DFT results

bare NiAl(110), Cr atom (in C5CrO5; bonded to 5 C and O) of reacted Cr(CO)6 (split into C5CrO5 (on Al and Ni) and CO (on Ni)), coverage 1.08 per nm² by RPBE ΔSCF on r2SCAN+rVV10 geometries (remark: not checked against measurements; other products may be lower; less sure for a transition metal in a compound) → XPS chemical shift of Cr 2p3/2 vs. Cr bonded to 6 C in Cr(CO)6(g) (adsorbate-free surface work function added) -2.76 eV
bare Si(100) slab with p(2×2) dimer buckling, Cr atom (bonded to 6 C) of intact adsorbed Cr(CO)6, 0.85 nm⁻² coverage by PBEsol ΔSCF on r2SCAN+rVV10 geometries (remark: not checked against measurements; less sure, as electrons probably drifted into a level that the hole pulls down; less sure for a transition metal in a compound) → XPS chemical shift of Cr 2p3/2 vs. Cr bonded to 6 C in Cr(CO)6(g) -1.64 eV